Simulation summary

Compound & System & Functional & Remark & Result \\
\hline
Si(111), with one H on each top Si atom & etch step (*Si)SiH2F → *SiH + SiHF(g) (SiHF leaving), 1.15 nm² cell & r2SCAN+rVV10 & - & ZPVE correction to the reaction energy to the isolated products -0.12 eV \\
Σ37 (743)[-111] symmetric tilt grain boundary in fcc Al & - & PBEsol + Landauer transport & the same calculation in r2SCAN missed its lab check & RA 0.311 fΩ m²; average electron reflection coefficient 31.7 %; Landauer G/A 1.018 ×10¹⁵ S/m² \\